1. gaseous NiCl2(OH2), name: aquadichloronickel: binary-encounter-Bethe (BEB) theory on G0W0 levels//ωB97X-D3(BJ) (remark: not checked against measurements) maximum of the total ionization cross section σ_ion(E) for electron collisions 12.3 Å², electron energy at the peak of the ionisation cross section 84 eV
2. C [Fd3̄m, No. 227], As interstitial, ground-state configuration along the migration path: DFT-r2SCAN (remark: a rival form or path lies close; this method missed its lab check) relaxation volume for q = -1, E_F at the VBM 22.8 Å³, relaxation volume ΔV_rel of the -1 charge state, Fermi energy at the conduction band edge 22.0 Å³
3. substitutional In at the Al site 2.1 Å below the Al/Ru-terminated RuAl(110) surface: r²SCAN+rVV10 on rescaled rev-vdW-DF2 geometries (remark: the same calculation in rev-vdW-DF2 missed its lab check on pure metals; the slab may have a lower magnetic state) formation energy of substitutional In at the Al site relative to InH₃(g) − 3/2 H₂(g) and Al(s) 0.02 eV, solute segregation energy (zero at the corresponding site 4.2 Å deep, negative where this site is more stable) -0.02 eV
4. otherwise H-covered Si(110), band of the bend of GeH bonded to Ge and two Si (2 modes per cell) at the reacting site after the step SiH3CH3(g) → SiH2CH3* + H* (at two bonded surface atoms (bare Ge and bare Ge)), 1.3 nm² cell: r²SCAN+rVV10 (remark: not checked against measurements; the product may have lower forms) IR intensity per cell with the field normal to the surface 1.1 km/mol
5. bond scission in SiH₃N(CH₃)₂* to give N(CH₃)₂* and SiH₃* on Si-terminated NbSi₂(101̄2) with a pre-existing I adlayer of 5.2 atoms per nm², A = 1.53 nm²: r²SCAN+rVV10//rev-vdW-DF2 (remark: the same calculation in rev-vdW-DF2 missed its lab check on clean surfaces' barriers; an adsorbed state may be short-lived; the layer rearranges into a higher form than its reference, and a lower one may exist; further bonds break past the saddle) energy barrier for the surface reaction from the adsorbed initial state 1.64 eV
6. tetragonal (P42/nmc) HfO₂:Gd with Gd at a cation-site fraction of 6.25% and compensating V_O at an O-site fraction of 1.56%, polar-phase (111) in-plane lattice, ε_∥ = -2%, this phase in its lowest-energy epitaxial orientation, single quasirandom Hf₃₀Gd₂O₆₃ supercell: HSE06 on r²SCAN+rVV10 geometries (remark: not checked against measurements; the tetragonal cell is distorted, and is tetragonal only on average; 4f levels left out) top of the occupied states relative to that of the polar orthorhombic Pca2_1 film, anion-aligned -0.07 eV, conduction-band offset relative to the polar Pca21 film (anion-aligned) 1.04 eV
7. H₂* → 2 H* on Si-terminated TaSi₂(101̄2) with 11.8 Si atoms per nm² preadsorbed, A = 1.53 nm²: rev-vdW-DF2 (remark: not checked against measurements) ΔE_rxn (species adsorbed separately) -1.10 eV
8. pristine rutile GeO₂(110) after substitution of 2 F for each of 1.9 O/nm², reaction O(surface) + 2 HF(g) → 2 F(surface) + H2O(g), cell area 1.07 nm²: RPBE//r²SCAN+rVV10 (remark: not checked against measurements; sensitive to the slab's thickness) mean reaction energy between zero coverage and this coverage -1.01 eV, mean energy change of the reaction on going from 0.9 nm⁻² to this coverage -1.00 eV
9. zinc blende ZnS [F4̄3m, No. 216], Na atom occupying a Zn lattice site neighboring a Zn vacancy defect, lowest formation energy configuration for each q: DFT-r2SCAN (remark: the pair may not be bound; not checked against measurements) minimum eigenvalue of the elastic dipole tensor P(q = -3), electron chemical potential at the VBM (positive for a defect that expands the host) 1.2 eV, intermediate principal value of the elastic dipole tensor (positive = expansive) for charge state -3, Fermi level at the VBM 2.3 eV, most positive principal value of the elastic dipole tensor for charge state -3, Fermi level pinned at the VBM (positive for an expansive defect) 3.0 eV
10. 4-cation-layer (0001) free-standing slab of La₂O₃ in the hexagonal P-3m1 phase, indexed on a 3.9 × 3.9 × 6.1 Å cell, 2×2 supercell, 1 × (3 O replaced by 2 N) on each face per 53 Å² cell: r²SCAN on r²SCAN+rVV10 geometries (remark: not checked against measurements) surface formation energy (mean of both faces, relative to the crystal and free NH3 and H2O at 0 K) 3.00 J/m^2, energy relative to the bulk hexagonal (P-3m1) phase and free NH3 and H2O at 0 K 1249.3 meV per cation, oxygen-to-nitrogen exchange reaction energy of the bare film with NH₃, evolving H₂O, per 3 O replaced by 2 N (negative when favoured) 7.355 eV, size of the vacuum-level shift from one face to the other 0.00 eV
11. SiO2 on Si0.75Ge0.25(001) strained to Si, Si atom (bonded to 3 Si at 2.33 to 2.34 Å and 1 Ge at 2.37 Å; 2.6 Å from the defect's centre; 8.9 Å into the Si0.75Ge0.25 from the interface) at interstitial H (charge -1; 8.9 Å into the Si0.75Ge0.25 from the interface) in a stack: PBEsol ΔSCF on HSE06 geometries (remark: atoms' shifts narrowly missed their lab check; one small model of the interface; the alloy is an ordered stand-in; the frozen core made Si's shifts 12% too large in test molecules) Si 2p binding energy shift with respect to the same atom without the defect -0.46 eV, contribution of initial-state effects to the silicon 2p XPS shift compared with the same atom without the defect -0.43 eV, screening part of the defect-induced Si 2p core-level shift (same atom, with vs. without the defect) -0.03 eV
12. HfO₂ [Pca2₁, No. 29], Mg atom occupying a Hf lattice site neighboring a Zr atom occupying a Hf lattice site, lowest formation energy configuration for each q: DFT-r2SCAN (remark: not checked against measurements) relaxation volume for q = -2, E_F at the VBM 3.1 Å³, relaxation volume ΔV_rel of the -2 charge state, Fermi energy at the conduction band edge -0.4 Å³, strain derivative of the defect formation energy, dE_f/dε, for biaxial tension in the (001) plane, q = -2, E_F at the VBM -32 meV/%, ∂E_form/∂ε for [100] uniaxial loading with free lateral relaxation, tensile strain positive, charge -2, Fermi energy at the VBM 25 meV/%